Calculations on the initial uptake of Mo(CO)6 with no inhibitor on bare WC(0001), ending in W versus amorphous SiO2 with 4.1 OH per nm² (under 10 Pa of precursor) with transition-state theory on r2SCAN+rVV10 (no better than guessing on published processes) (remark: this method missed its lab check on sticking probabilities; first steps on ideal surfaces, not a film's selectivity; one patch of a glass that a learned potential made; the slab has a lower form; this approach missed its lab check on selectivity; uptake on WC(0001) may be too high) yield a log₁₀ of the uptake selectivity ratio, WC(0001) over SiO2, at 150 °C of 9.9, a log₁₀ of the uptake selectivity ratio, WC(0001) over SiO2, at 250 °C of 8.8 and a log₁₀ of the uptake selectivity ratio, WC(0001) over SiO2, at 350 °C of 8.1.